DFT results

Gd2S3-type Sc2O3 in Pnma | GW (G₀W₀@r2SCAN) | theoretical band gap: 4.5 eV; vs expt.: Sc2O3 (Ia-3): band gap 6.0 eV (approximate)
LaAlSi in I41md | PBEsol, Reuss's bound at 300 K | Reuss bulk modulus at 300 K by PBEsol: 80 GPa
ThSe$_2$Cl$_2$ in No. 12 | r2SCAN+rVV10 | density-of-states mass of the electrons: 2.01 mₑ | electron mass in the lightest direction: 0.17 mₑ | electron mass in the heaviest direction: 25.05 mₑ | electrons' distance to the next band at their edge: 0.88 eV | density-of-states mass of the holes: 5.07 mₑ | hole mass in the lightest direction: 0.60 mₑ
KYbAu$_2$Sb$_2$ in No. 164 | r2SCAN+rVV10 (remark: the magnetic order is undecided) | largest atomic moment: 0.34 μB | magnetisation: 0.03 T | size of the spin polarisation at Fermi level: 81 %